crystal & symmetry & case & theory & remark & result \\
\hline
Cd₄ZnSTe₄ & Cm & Zn_Cd× defect (site 2 of 4), relative to the pure elements, supercell of 30 atoms & vdW-DF2 & doubtful: it includes the strain energy of another functional's geometry & formation energy E_f -0.50 eV \\
Mg₂RhAl₃ & P6₃/mmc & (101̄0) face, 9.1 Å thick & HSE06 & doubtful: it includes the strain energy of another functional's geometry & surface energy 1.01 J/m^2 \\
Pt₅PdCu₆ & P2/m & (001) face, 6.5 Å thick & LDA & - & electronic DOS in a window of about ±0.2 eV centered on the Fermi energy 1.012 states/eV per atom \\
SrPt₄Sb₆ & C2/c & - & PBEsol & - & formation enthalpy -0.60 eV per atom \\